PBEsol on HSE06 geometries run on monoclinic IGZO (P2/m, #10), nitrogen at the oxygen position (N_{O}), Ga and Zn ordered in rows, charge 0, spin 1/2, on the O site with 2 Ga and 2 Zn at a mean 2.03 Å, about Cs symmetry, nucleus: Ga with 4 O at 1.87 to 2.20 Å and 1 N at 1.92 Å, 1.92 Å from the atom with the most spin, mean of 2 alike finished: Voronoi atomic spin population ρ = -0.005 electrons